Computed values

formula & case & functional & remark & ΔE_seg from a substitutional site in bulk MoSi2 (negative = attractive) [eV] \\
\hline
S substituting for Mo at the (211) twin boundary in C11b MoSi2 & substituting on the most compressed Mo site, one solute atom per 0.85 nm² & r²SCAN & not checked against measurements; the solute relaxes over 1 Å off that site & -0.89 \\